BiKP2S6 (space group P21, No. 4) | r²SCAN | elastic stiffness constant C11: 34.7 GPa | elastic stiffness constant C12: 9.2 GPa | elastic stiffness constant C13: 12.4 GPa | elastic stiffness constant C22: 18.4 GPa | elastic stiffness constant C23: 12.8 GPa | elastic stiffness constant C33: 27.0 GPa
Ti3B4 (space group Immm), electrons | HSE06 + spin-orbit coupling | Seebeck coefficient α for a doping density of 1e+18/cm³ at 900 K: -3 μV K⁻¹ | Seebeck coefficient α for a doping density of 1e+19/cm³ at 900 K: -3 μV K⁻¹ | Seebeck coefficient α for a doping density of 1e+20/cm³ at 900 K: -3 μV K⁻¹ | Seebeck coefficient α for a doping density of 1e+21/cm³ at 900 K: -4 μV K⁻¹
CsCl-type MgY | r²SCAN | dω/dP of the highest-frequency phonon: 6.8 cm-1/GPa | −d ln ω_max/d ln V: 1.30 | lowest mode gamma of vibrations at 50 cm-1 or higher: 1.3 | incompressibility: 44 GPa [measured: bulk modulus 42 GPa (Voigt average from measured stiffnesses)]
BF3OSr (space group P21/c, No. 14), at 600 K | r²SCAN | intragrain lattice thermal conductivity along a for a grain size of 100 nm: 1.1 W/m-K | intragranular κ_lat along the b axis (grain size 100 nm): 0.86 W/m-K | c-axis κph within one 100 nm crystallite: 2.4 W/m-K
Ag2GeS2Se2Sr (space group C2, No. 5) | HSE06 + spin-orbit coupling | 600 K intrinsic carrier concentration: 3.7e+14 cm^-3 | 900 K intrinsic carrier concentration: 2.7e+16 cm^-3
NTb (space group Fm-3m, No. 225), n-type carriers | HSE | Seebeck coefficient α for a doping density of 1e+18/cm³ at 600 K: -513 μV K⁻¹ | Seebeck coefficient α for a doping density of 1e+19/cm³ at 600 K: -318 μV K⁻¹ | Seebeck coefficient α for a doping density of 1e+20/cm³ at 600 K: -140 μV K⁻¹
F6PbZn (space group R-3, No. 148), holes in the valence band | r2SCAN + spin-orbit coupling | peak thermoelectric power factor per relaxation time at 300 K: 36 ×10¹⁰ W/(m K² s) | peak thermoelectric power factor per relaxation time at 600 K: 49 ×10¹⁰ W/(m K² s) | peak thermoelectric power factor per relaxation time at 900 K: 48 ×10¹⁰ W/(m K² s)
SrAu4Cd2 (space group I4/mmm) | r²SCAN | temperature coefficient of resistance (TCR) at 300 K: 0.34 % per K | specific electrical resistance at 77 K: 3.1 μΩ·cm | 8 nm wire resistivity at 300 K along the best of three axes: 31 μΩ·cm | current-weighted MFP at 300 K: 13 nm | Drude relaxation time at 300 K: 12 fs | electronic thermal conductivity from the Wiedemann–Franz law at 300 K: 53 W/m-K